DFT results

- titanium tungsten molybdenum carbide (Ti2WMoC4) (C2/m, No. 12), +3% biaxial (001) strain at constant perpendicular cell length: GGA-PBE DOS near EF (about ±0.2 eV) 0.354 states/eV per atom, energy difference ΔE with respect to the unstrained lattice 39.40 meV per atom, average in-plane stress (σxx + σyy)/2 (tensile > 0) 19.16 GPa
- intermetallic BaAl4 (I4/mmm, No. 139), +1.5% (001) biaxial strain: r²SCAN DOS near EF (about ±0.2 eV) 0.279 states/eV per atom, energy difference ΔE with respect to the unstrained lattice 3.267 meV per atom, average in-plane stress (σxx + σyy)/2 (tensile > 0) 1.396 GPa
- calcium titanium niobium oxide (Ca2TiNbO6) (P4/mmm, No. 123): WC DOS near EF (about ±0.2 eV) 0.197 states/eV per atom
- intermetallic IrCuAl6 (P-6m2, No. 187): r²SCAN DOS near EF (about ±0.2 eV) 0.302 states/eV per atom
- niobium chromium nitride (NbCrN2) (P-6m2, No. 187): LAK DOS near EF (about ±0.2 eV) 0.501 states/eV per atom, average vF 1.839 10⁵ m/s, spin polarization near EF 84.87 %, maximum atom-resolved spin moment 1.099 μ_B
- IrAl3 (C2/m), on the lattice of NiAl3: LDA DOS near EF (about ±0.2 eV) 0.368 states/eV per atom
- platinum magnesium cobalt oxide (Pt2MgCoO4) (P2/m, No. 10): PBE+rVV10L (remark: doubtful: the average over energy may be far from the value at the Fermi level itself, and can even change the other way) DOS near EF (about ±0.2 eV) 0.595 states/eV per atom
- intermetallic BaGd (Pm-3m, No. 221), +2% biaxial (001) strain at constant perpendicular cell length: r²SCAN (remark: doubtful) DOS near EF (about ±0.2 eV) 1.136 states/eV per atom, spin polarization near EF 11.46 %
- HfTiN (Cmmm): WC DOS near EF (about ±0.2 eV) 0.464 states/eV per atom
- Si2GeSn (R3m): GGA-PBE DOS near EF (about ±0.2 eV) 0.056 states/eV per atom
- CsSn2PCl6 (P4/mmm): GGA-PBEsol DOS near EF (about ±0.2 eV) 1.441 states/eV per atom
- intermetallic Al2CuSn (P4mm, No. 99): GGA-PBEsol DOS near EF (about ±0.2 eV) 0.327 states/eV per atom
- niobium vanadium phosphide (NbVP2) (Imm2, No. 44), -4.5% biaxial (001) strain at constant perpendicular cell length: GGA-PBE DOS near EF (about ±0.2 eV) 0.262 states/eV per atom, average vF 2.809 10⁵ m/s, energy difference ΔE with respect to the unstrained lattice 95.55 meV per atom, average in-plane stress (σxx + σyy)/2 (tensile > 0) -25.44 GPa
- intermetallic Ti3Hf (P63/mmc, No. 194), lattice fixed to that of Ti3Al: LAK DOS near EF (about ±0.2 eV) 0.721 states/eV per atom
- tin germanide (SnGe) (Fm-3m, No. 225): GGA-PBEsol DOS near EF (about ±0.2 eV) 0.529 states/eV per atom
- tungsten hafnium oxide (WHfO4) (Cmmm, No. 65), -1.2% (001) biaxial strain: GGA-PBE DOS near EF (about ±0.2 eV) 0.774 states/eV per atom, energy difference ΔE with respect to the unstrained lattice 3.612 meV per atom, average in-plane stress (σxx + σyy)/2 (tensile > 0) -3.483 GPa
- intermetallic Ru2PtNi (P3m1, No. 156): r²SCAN DOS near EF (about ±0.2 eV) 1.244 states/eV per atom
- intermetallic RhAuPb4 (I422, No. 97): GGA-PBE DOS near EF (about ±0.2 eV) 0.513 states/eV per atom
- Ga5PSb4 (P4/mmm): SCAN (remark: doubtful) DOS near EF (about ±0.2 eV) 0.455 states/eV per atom
- intermetallic AuInSn3 (Cc, No. 9), +0.5% (100) biaxial strain: revPBE DOS near EF (about ±0.2 eV) 0.441 states/eV per atom, average in-plane stress (σxx + σyy)/2 (tensile > 0) 0.321 GPa
- NaAsTe2 (P4/mbm, No. 127): optB88-vdW DOS near EF (about ±0.2 eV) 0.766 states/eV per atom
- fluorite-type cobalt disilicide (Fm-3m, No. 225), -2.25% (110) biaxial strain: vdW-DF2 DOS near EF (about ±0.2 eV) 0.382 states/eV per atom, average vF 6.795 10⁵ m/s, energy difference ΔE with respect to the unstrained lattice 11.76 meV per atom, average in-plane stress (σxx + σyy)/2 (tensile > 0) -6.335 GPa
- SiGe (Iba2, No. 45), +1.2% (001) biaxial strain: GGA-PBE (remark: doubtful) DOS near EF (about ±0.2 eV) 0.127 states/eV per atom
- Mg2SbSe2 (P63/mmc, No. 194): LDA (remark: doubtful) DOS near EF (about ±0.2 eV) 0.712 states/eV per atom